Computed values

compound & space group & system & functional & remark & result \\
\hline
α-Al$_{2}$O$_{3}$ & - & C$_{\mathrm{i}}$ & r2SCAN & - & Bader charge of the C atom (defect charge +4) 2.35 e; Bader charge of the C atom (defect charge +2) 0.81 e; Bader charge of the C atom (defect charge 0) -0.41 e; Bader charge of the C atom (defect charge -1) -1.22 e; Bader charge of the C atom (defect charge -2) -1.86 e \\
cubic Y2O3 & Ia-3 & interstitial C & r2SCAN & this charge state isn't settled & Bader charge of the C atom (defect charge +4) 2.30 e; Bader charge of the C atom (defect charge +2) 1.07 e; Bader charge of the C atom (defect charge +1) 0.37 e; Bader charge of the C atom (defect charge 0) -0.17 e; Bader charge of the C atom (defect charge -1) -0.66 e; Bader charge of the C atom (defect charge -2) -1.18 e \\
GaN(0001)-(2×2)-Ga_ad, clean surface & - & neutral C atom on N's site, 1.05 nm² cell & r2SCAN+rVV10 & the polar slab has an unscreened field & Bader charge of the C atom (in the second atomic layer) -1.57 e; Bader charge of the C atom (in the fourth atomic layer) -1.72 e; Bader charge of the C atom (in the sixth atomic layer) -1.69 e \\
2H-MoTe$_{2}$ & - & C$_{\mathrm{Te}}$ & r2SCAN+rVV10 & - & Bader charge of the C atom (defect charge 0) -1.05 e; Bader charge of the C atom (defect charge -1) -1.08 e \\
zinc-blende BP & F-43m & C on B's site & r2SCAN & - & Bader charge of the C atom (defect charge +1) -1.50 e; Bader charge of the C atom (defect charge 0) -1.40 e \\
α-AlF3 & R-3c & C on Al's site & r2SCAN & - & Bader charge of the C atom (defect charge +1) 2.64 e; Bader charge of the C atom (defect charge 0) 2.00 e; Bader charge of the C atom (defect charge -1) 1.18 e; Bader charge of the C atom (defect charge -2) 0.66 e; Bader charge of the C atom (defect charge -3) -0.08 e \\
GaAl$_{7}$N$_{8}$ & Cm, #8 & C$_{\mathrm{Al}}$, an ordered alloy, on the 4b site with 4 N neighbours at a mean 1.89 Å & r2SCAN & - & Bader charge of the C atom (defect charge +1) 1.02 e; Bader charge of the C atom (defect charge 0) 0.86 e; Bader charge of the C atom (defect charge -1) 0.22 e \\
zircon-type HfSiO$_{4}$ & - & C$_{\mathrm{O}}$ & r2SCAN & - & Bader charge of the C atom (defect charge +6) 2.33 e; Bader charge of the C atom (defect charge +4) 1.17 e; Bader charge of the C atom (defect charge 0) -1.38 e; Bader charge of the C atom (defect charge -1) -1.82 e; Bader charge of the C atom (defect charge -2) -2.22 e \\